Calculated properties

Within r²SCAN+D3(BJ)-ATM, a bismuth substitutional on silicon (site 2 of 2) in CaSi3 in I4/mmm (1 in 48) is found to have a density of states within about 0.4 eV of the Fermi level of 0.311 states/eV per atom.

A neutral bismuth-site vacancy (next to 6 Cu) in AuCu5Sn4Bi2 in P3m1 (36-atom cell) was studied in BEEF-vdW, where its density of states within about 0.4 eV of the Fermi level equals 0.388 states/eV per atom.

Within LDA, a tungsten substitutional on niobium in TaNbMo6 in P4/mmm (1 in 4) is found to have a density of states within about 0.4 eV of the Fermi level of 0.512 states/eV per atom.

Within r²SCAN+SOC, a cadmium substitutional on copper in YScAgCu in P4mm (1 in 8) is found to have a density of states within about 0.4 eV of the Fermi level of 0.730 states/eV per atom.

Au2Ag3 in C2/m was studied in GAM (remark: doubtful: the k-mesh, or the interpolation on it, may be too coarse), where its density of states within about 0.4 eV of the Fermi level equals 0.258 states/eV per atom.

Ni2Pd2Cu in Cmcm was studied in optB86b-vdW, where its density of states within about 0.4 eV of the Fermi level equals 1.319 states/eV per atom, its spin polarisation near the Fermi level equals -47.42 % and its largest spin moment on one atom equals 0.734 μB.

Within LDA, TiNiAl5 in P4/mmm is found to have a density of states within about 0.4 eV of the Fermi level of 0.491 states/eV per atom.

Within SOGGA, WSe6ICl6 in P-1 is found to have a density of states within about 0.4 eV of the Fermi level of 0.555 states/eV per atom.

Within PBEsol, ScZr2ZnN in P4/mmm is found to have a density of states within about 0.4 eV of the Fermi level of 0.466 states/eV per atom.

Within r²SCAN+SOC, BaAu2Sn in P63/mmc is found to have a density of states within about 0.4 eV of the Fermi level of 0.463 states/eV per atom.

Within PBEsol, LaPd7 in Fm-3m is found to have a density of states within about 0.4 eV of the Fermi level of 1.077 states/eV per atom.

Within LDA, AgAl6 in I4/mmm is found to have a density of states within about 0.4 eV of the Fermi level of 0.318 states/eV per atom.

A platinum substitutional on silicon in Ta2Si in I4/mcm (1 in 8) was studied in WC, where its density of states within about 0.4 eV of the Fermi level equals 0.597 states/eV per atom.

A neutral iridium-on-silver antisite in Ba2IrAgC in P4/mmm (30-atom cell) was studied in r2SCAN, where its density of states within about 0.4 eV of the Fermi level equals 0.361 states/eV per atom.

An iron substitutional on rhodium (next to 2 Cu, 6 Mg and 6 Rh) in Mg5Rh6Cu in C2/m (1 in 12) was studied in HSE06, where its density of states within about 0.4 eV of the Fermi level equals 0.413 states/eV per atom, its spin polarisation near the Fermi level equals 0.15 %, its net spin moment of the cell equals 3.39 μB and its largest spin moment on one atom equals 3.525 μB.

Ta3Pd2 in I4/mmm was studied in r²SCAN+SOC, where its density of states within about 0.4 eV of the Fermi level equals 0.701 states/eV per atom.